Calculated properties

WCu (P4/mmm), (001)-plane biaxial strain: -3%
functional: PBEsol
lowest optical-branch frequency at the BZ center (negative for an imaginary mode): 150.0 1/cm

LiVH4 (I4_1md)
functional: PBE
remark: not the ground state; doubtful: it includes the strain energy of another functional's geometry
formation energy: 0.03 eV atom⁻¹

InGa7Se7S (P3m1)
functional: revPBE+D3(BJ)
hole effective mass (harmonic mean over directions): 0.244 m₀

Pb3Sn3S5Se (Cm)
functional: PBE0
calculated band gap: 0.66 eV